Simulation summary

HSE06 predicts that interstitial Ru inside the layer in free-standing monolayer 2H-WS2 (remark: the same atoms are lower as another defect; not checked against measurements) has a binding energy of the free neutral atom to the sheet (positive if bound) of -0.34 eV.